DFT results

r²SCAN+rVV10 gives the etch step (*Si)3Si(OH) + HCl(g) → (*Si)3SiCl + H2O(g) (HCl replacing OH) on slab of Si(111) in which every first-layer atom is bonded to one OH (in-plane cell area of 1.15 nm²) (remark: this method missed its lab check on barriers; a higher saddle may lie on the way; a lower path may exist; the saddle covers only a later part of the step; the saddle covers only part of the step) a reverse barrier from the adsorbed products of 0.48 eV.
r2SCAN gives an Ru atom inserted into amorphous Hf2Si2O5N2 (Fermi level at the middle of the band gap) (remark: not checked against measurements; a learned potential made the glass) a thermodynamically stable charge state of 1 e.
optB88-vdW//rev-vdW-DF2 gives the CHCCHCCH* → CHCCH* + CHC* step on the Si-terminated PtSi(011) surface, indexed with b < a < c (remark: not checked against measurements) a ΔE of reaction with adsorbates at infinite separation of 0.47 eV.
LAK on r²SCAN geometries predicts that a Ga atom (bonded to 4 O and 1 H; to 5 O without the defect; 1.82 Å from the defect) at an O vacancy holding two H (charge +2; as one H on metal and a hydroxyl; the missing O was bonded to 3 Ga; nearest metals Ga at 1.8 Å, Ga at 1.9 Å, Ga at 2.4 Å, Ga at 3.1 Å and Ga at 3.5 Å) in amorphous Ga2O3 (remark: such values missed their lab check; a learned potential made the glass) has a nuclear quadrupole coupling constant C_Q of ⁷¹Ga of 32.5 MHz.